Lu₂Si₂O₇ (space group C2/m, monoclinic), free carriers (electrons); r²SCAN+SOC; thermopower S with 1e+18 carriers/cm³ at 300 K -400 uV/K; thermopower S with 1e+19 carriers/cm³ at 300 K -210 uV/K; thermopower S with 1e+20 carriers/cm³ at 300 K -67 uV/K
SrZnAsO (space group P3̄m1, trigonal); r2SCAN; static k value 12.2